Computed values

When a Sn vacancy (V_{Sn}) in tetragonal rutile SnO2 (charge -1, spin 1/2, about C1 symmetry, nucleus: Sn with 6 O at 2.00 to 2.26 Å, 3.07 Å from the atom with the most spin) is calculated with DD-PBE0 on HSE06 geometries (remark: the state is in doubt; the isotropic part lacks core polarization), the Fermi contact term of the ¹¹⁹Sn hyperfine interaction is 49.6 MHz and the axial hyperfine parameter b(¹¹⁹Sn) in A∥ = a + 2b is -2.27 MHz.